Task: estimate the HSE06-D3(BJ)//r2SCAN+rVV10 result for the etch step (*N)3Si(NH2) + HF(g) + H2O(g) → (*N)3SiF + H2O(g) + NH3(g) (HF replacing NH2, with H2O as the proton's relay) on a-Si3N4 surface at coverages of 4.3 nm⁻² for NH2 and 4.3 nm⁻² for NH (reacting Si initially has N nearest neighbors at 1.72, 1.75, 1.77 and 1.77 Å and loses its bond to the one at 1.72 Å, 1.16 nm² cell) (remark: one patch of a glass that a learned potential made; one site of one small amorphous model; the saddle covers only a later part of the step; the surface is metastable, as it has a lower form).
Answer: calculated gap of the thin slab with its surface states (at the transition state) 4.37 eV

Q: What does B2GP-PLYP-D3(BJ)//ωB97X-D3(BJ) give for the gas-phase dissociative ionization e⁻ + i-C3F7CN → (CF3)2CCN⁺ + F + 2 e⁻ (parent molecule: heptafluoroisobutyronitrile) (remark: this method's mean absolute error is over its lab check's limit)?
A: The thermochemical threshold energy at 0 K is 15.04 eV.

Task: estimate the DD-PBE0 on HSE06 geometries result for a C vacancy defect in 4H-SiC (4H polytype, charge -1, spin 1/2, on the quasi-cubic site of C, about Cs symmetry, nucleus: C with 4 Si at 1.87 to 1.95 Å, 3.54 Å from the atom with the most spin, mean of 2 alike).
Answer: isotropic ¹³C hyperfine coupling a 20.8 MHz, axial ¹³C hyperfine coupling b (A∥ = a + 2b) 3.23 MHz and net spin on the atom (in its Voronoi cell) 0.032 electrons

Q: What does r2SCAN+rVV10 give for the reaction Mo(PhEt)2 → C16H19Mo* + H* (by C-H scission; Mo(PhEt)2 = bis(ethylbenzene)molybdenum) at a full inhibitor layer of butanethiol (bound by BuSH → C4H9S* + ½ H2; 5.9 per nm²), less one molecule per cell, on Mo (110), bare (surface cell area 1.54 nm²) (remark: an unconfirmed saddle)?
A: The Bader charge of the reacting C atom at the transition state is -0.22 e and the Bader charge of the reacting H atom at the transition state is -0.21 e.

Q: What does ωB97M(2)//PBE0-D3(BJ) give for the gas-phase reaction BiH3 + NH3 → BiH2(NH2) + H2 (remark: not checked against measurements; the barrier from the reactants' complex may be much higher)?
A: The activation enthalpy at 298 K (one step, from separated reactants) is 179.2 kJ/mol.

Q: What does rev-vdW-DF2 give for PH adsorbed on the Si-terminated Mo5Si3(110) surface (remark: some starts fell apart, so it may be short-lived)?
A: The shortest bond from adsorbate P to surface Si is 2.28 Å, the shortest bond from adsorbate P to surface Mo is 2.40 Å and the P-H bond length within the adsorbate is 1.43 Å.

Q: What does r2SCAN+rVV10 give for one Mo atom on free-standing monolayer 1H-MoS2 with a 21.8° tilt boundary of pentagons and heptagons, with Mo-Mo bonds (landing site, 120 atoms in the sheet supercell) (remark: the cell has a second, opposite boundary)?
A: The highest filled level relative to the vacuum (on the atom's side) is -5.37 eV and the lowest empty level relative to the vacuum (on the atom's side) is -5.13 eV.

Q: What does ωB97M-V//ωB97X-D3(BJ) give for gaseous ZrI2 (name: zirconium diiodide)?
A: The change in the cation's energy on relaxing from the neutral's geometry is -0.24 eV.